DFT results

An ordered monolayer of the alcohol C12H26O (R-OH → RO* + ½ H2, R = dodecyl) on pristine Ru(0001) was studied in rev-vdW-DF2 (remark: this kind of calculation missed its lab check), where its surface density that minimises the energy per adsorbed molecule (3.97, 4.54 and 5.29 compared) equals 3.97 molecules/nm².
The point defect Fe(i) in β-Si3N4 in P6_3/m (charge +2, spin 2, about Ci symmetry, nucleus: Si with 4 N at 1.70 to 1.77 Å, 2.83 Å from the atom with the most spin, mean of 2 alike, the higher in isotropic coupling's size of 2 such) was studied in DD-PBE0 on HSE06 geometries (remark: the isotropic part lacks core polarization), where its ²⁹Si Fermi contact term equals -0.22 MHz and its ²⁹Si anisotropic HFCC A_aniso (A∥ = A_iso + 2A_aniso) equals -0.63 MHz.
Within LAK on r2SCAN geometries, an O atom (bonded to 2 Ga and 2 Zn; 2.86 Å from the defect) at interstitial H (charge -1; as H on metal; nearest metals Ga at 1.6 Å, Ga at 2.6 Å, In at 2.7 Å, Zn at 2.9 Å and Ga at 3.0 Å) in amorphous InGaZnO4 (remark: such values missed their lab check; a learned potential made the glass; usually not the lowest form at this charge) is found to have a ¹⁷O quadrupole coupling constant (C_Q) of -3.76 MHz.
A surface O atom (bonded to 3 Mo, and to Al of the adsorbate; 0.2 Å above the adsorbate-free surface's top heavy atom; one of 2 alike) beside reacted AlEt3 (split into C4H10Al (on O) and C2H5 (on Mo)) on Mo(110) with half a monolayer of O adsorbed at three-fold hollows in a (2×1) pattern (coverage 0.89 per nm²) was studied in r2SCAN+rVV10 (remark: other products may be lower), where its minimum bond distance r_min(O–Mo) equals 2.09 angstrom, its largest bond length d(O–Mo) equals 2.23 angstrom and its d(O–Al_ads) equals 1.87 angstrom.
The reaction Si2H6(g) + H* → SiH3* + SiH4(g) (exchange with a surface group; the molecule's Si atom gives one of its own H atoms to the leaving group, and takes the surface's) at a surface Si atom on H-terminated Si(001)-(2×1) with one subsurface C atom directly below the reaction site (2.36 nm² cell) was studied in r2SCAN+rVV10, where its Si-Si bond length of the newly formed bond in the product equals 2.35 angstrom and its Si-H bond length of the newly formed bond in the product equals 1.49 angstrom.
An O atom (neighbours Zn at 1.87 Å (which has 3 O), Ga at 1.88 Å (5 O), Zn at 2.09 Å (4 O), In at 2.36 Å (6 O); 2.41 Å from the defect) at an O vacancy (charge +2; the missing O was bonded to 1 Ga and 3 Zn; nearest metals Zn at 2.2 Å, Zn at 2.4 Å, Ga at 2.7 Å, Zn at 2.9 Å and In at 3.5 Å) in amorphous multicomponent oxide with In, Ga and Zn cations in a mole ratio of 1:2:1 was studied in r2SCAN ΔSCF (remark: not checked against measurements; a learned potential made the glass; without the cell's charged background, about 0.2 eV higher per unit of positive charge), where its oxygen 1s core-level binding energy minus its mean value in the film without defects equals -0.12 eV.
Within LAK on r2SCAN geometries, an O atom (bonded to 3 Ga; 3.76 Å from the defect) at interstitial H (charge +1; as a hydroxyl; nearest metals Ga at 2.4 Å, Ga at 2.5 Å, In at 2.5 Å, Ga at 2.8 Å and Ga at 2.9 Å) in amorphous oxide of In and Ga in the atomic ratio 1:5 (remark: such values missed their lab check; a learned potential made the glass) is found to have a ¹⁷O quadrupole coupling constant (C_Q) of 5.79 MHz.
wz-Al0.83Sc0.17N with a cation-site Y concentration of 12.5% (stress-free, one quasi-random Al34Sc8Y6N48 cell, lowest unconstrained path found for polarization reversal in 48 formula units) was studied in HSE06 on r2SCAN+rVV10 geometries, where its theoretical energy band gap (at the transition state) equals 3.99 eV.
The reaction [C5H4N]* + HfCl4 → Cl* + [C5H4N]HfCl3* at a full inhibitor layer of pyridine (bound by pyridine → C5H4N* + H*; 3.8 per nm²), less one molecule per cell, on clean C54-TiSi2(001) (1.57 nm² cell) was studied in r2SCAN+rVV10 (remark: not checked against measurements; the slab has a lower form), where its energy change of reaction from isolated reactants to adsorbed products equals -0.07 eV.
Within PBE0-D3(BJ) on r2SCAN+rVV10 geometries, the reaction Al-N + H2O → Al-OH + H-N of one molecule with one Al-N bond in AlN (amorphous) (at one 2.04 Å bond picked for a low transition state, with the attacked Al bonded to 4 N, and the leaving N to 4 Al at angles of 87°, 114° and 116° to the bond) (remark: the same calculation in r2SCAN+rVV10 missed its lab check on reaction energies; a learned potential made the glass; other bonds change too; the search is unsure in glasses with a metal) is found to have a ΔrE relative to the infinitely separated molecule and glass, negative if exoergic of -1.22 eV.
Within rev-vdW-DF2//r2SCAN+rVV10, SiMeCl3 adsorbed on amorphous SiO2 with 4.1 OH per nm² (coverage 0.69 per nm², intact) (remark: the same calculation in r2SCAN+rVV10 missed its lab check; one small patch, and a learned potential made the glass; the surface is metastable, as it has a lower form) is found to have a binding energy to the surface (negative if bound) of -0.66 eV.
Within RPBE ΔSCF on r2SCAN+rVV10 geometries, a C atom (bonded to H, 2 C and Mg; one of 5 alike) of intact adsorbed MgCp2 on bare NiSi(010), in the setting Pnma, whose b is the shortest axis (coverage 0.89 per nm²) (remark: not checked against measurements; the thin slab distorts; the surface is metastable, as it has a lower form; partly dissociated, with a bond stretched by over 18%; at best metastable, as a reacted form is lower; a charge-transfer final state, so the main line may lie higher) is found to have a core-level C 1s binding-energy shift (relative to C bonded to H, 2 C and Mg in gaseous MgCp2, after adding the adsorbate-free surface's work function) of -1.00 eV.
Within r2SCAN+rVV10, perovskite SrTiO3 with 1 Hf for Ti in 4 formula units ((001) film clamped to the lattice of SrRuO3, space group P4) (remark: not checked against measurements; functionals give different space groups; for one orientation of the dopants) is found to have a maximum O displacement from the ideal position of 0.39 angstrom.
Within GGA-PBEsol, monoclinic HfO2 (P21/c) alloyed with Si at 6.25% of the metal sites (clamped to the polar phase's (111) plane at +3% biaxial strain, in its own lowest orientation, one quasi-random Hf30Si2O64 cell) (remark: not checked against measurements) is found to have a mean static dielectric constant at fixed strain of 19.5, a static relative permittivity perpendicular to the film plane, strain held fixed, long axis inclined about 55° and twofold axis about 55° to the normal, the normal within the obtuse monoclinic angle of 19.6, a one third of the trace of the optical dielectric tensor of 4.99, a lowest principal low-frequency permittivity at constant strain, electronic plus ionic of 15.8, a median principal value of the static relative permittivity tensor, constant strain of 20.7 and a highest principal static k value at fixed strain of 22.0.
Within ωB97M-V/SMD//B3LYP-D4 with no outer waters and a literature proton hydration energy, the reaction of [Hf(OH)4(H2O)2] with H⁺ and Cl⁻ in water to give [HfCl(OH)3(H2O)2] and H2O (remark: not checked against measurements, and ωB97M-V/SMD's mean absolute error on binding constants is 8.1 log units) is found to have a log K at 25 °C of 9.2 and a standard-state reaction Gibbs free energy (25 °C) of -52.8 kJ/mol.
Within LAK on r2SCAN geometries, an O atom (bonded to 1 In and 3 Zn at 1.97 to 2.17 Å) in amorphous oxide of In and Zn in the atomic ratio 1:5 (defect-free, quenched sample 1) (remark: such values missed their lab check; a learned potential made the glass) is found to have a ¹⁷O quadrupole coupling constant (C_Q) of -1.64 MHz.
An In atom (bonded to 5 O; 3.96 Å from the defect) at interstitial H (charge -1; as a hydroxyl; nearest metals In at 2.7 Å, In at 2.8 Å, In at 2.8 Å, Ga at 2.9 Å and Zn at 3.3 Å) in amorphous multicomponent oxide with In, Ga and Zn cations in a mole ratio of 3:1:2 was studied in r²SCAN (remark: not checked against measurements; a learned potential made the glass; it may ionize in a larger cell; metals trap two of the electrons, and in HSE06 such forms are almost never as stable as charge +1; without the cell's charged background, about 0.2 eV higher per unit of positive charge; with the core hole its sign may differ), where its initial-state In 1s core-level binding energy shift relative to the In average in the defect-free film equals -0.09 eV and its initial-state In 1s core-level shift (CLS) from the same atom's binding energy in the pristine structure equals -0.04 eV.
Within HSE, an adatom of Se on the Se face on free-standing monolayer MoSSe (Janus 2H) (remark: not checked against measurements) is found to have a binding energy of the free neutral atom to the sheet (positive if bound) of 1.03 eV.
Ni2B in I4/mcm ((110) top surface, current in that plane and perpendicular to [1-11], single crystal with fully diffuse surfaces) was studied in r2SCAN + a Boltzmann size-effect model (remark: not checked against measurements; its bulk resistivity comes from a calculation that missed its lab check), where its thin-film resistivity at 295 K and 5 nm thickness equals 13.5 μΩ cm, its thin-film resistivity at 295 K and 10 nm thickness equals 10.4 μΩ cm and its thin-film resistivity at 295 K and 20 nm thickness equals 8.67 μΩ cm.
Within r²SCAN, Tc replacing Hf in monoclinic HfO2 (minimum-energy configuration at every charge state) (remark: the supercell may bias an open shell's anisotropy; not checked against measurements) is found to have a rate of change of the formation energy with equibiaxial tensile strain in (001), charge -1, Fermi level at the top of the valence band of 8 meV/% and a first derivative of the defect formation energy with respect to tensile strain, [100] uniaxial stress, q = -1, Fermi level pinned at the top of the valence band of -60 meV/%.
Within r2SCAN-D4//ωB97X-D3(BJ), the product complex of the gas-phase ligand exchange RhCl(CO)2 + Si2H6 → RhH(CO)2 + SiH3SiH2Cl (singlet) (remark: not checked against measurements) is found to have an enthalpy relative to the separated reactants at 298 K of -148.0 kJ/mol.
V–Cl bond cleavage on electron attachment to gas-phase VCl giving Cl⁻ and neutral V was studied in B2GP-PLYP-D3(BJ)//ωB97X-D3(BJ) (remark: not checked against measurements; a ground state's spin is unsure), where its reaction threshold energy from thermochemistry at 0 K equals 0.67 eV.
Within r2SCAN+rVV10//rev-vdW-DF2, the reaction Co(EtCp)* + H* → Co* + EtCpH* on Al/Co-terminated CoAl(110) (EtCpH: 1-ethylcyclopentadiene) (remark: the same calculation in rev-vdW-DF2 missed its lab check; the energy of spin polarization is rev-vdW-DF2's; may be too high, as its change with spin is borrowed; the saddle is only one stage's, and another may be higher; DFT didn't follow the whole path; the slab's lower magnetic state isn't used) is found to have an activation barrier with respect to the separately adsorbed reactants of 2.18 eV.
Within r²SCAN, O at the Σ5 symmetric tilt grain boundary with [001] tilt axis and (210) GB plane in bcc W (most stable site, one solute atom per 0.90 nm²) is found to have a shortest O–W interatomic distance involving the solute of 2.04 angstrom, a Bader charge on the O solute atom of -1.30 e and a V_Vor(O solute) of 12.0 Å3.